Calculated properties

Mg<sub>2</sub>TaO<sub>3</sub> (#164) | DFT-PBEsol | formation energy -2.37 eV atom⁻¹
Ni<sub>3</sub>Au<sub>2</sub>Ga<sub>2</sub> (#166) | hybrid DFT (HSE06) | formation energy -0.21 eV atom⁻¹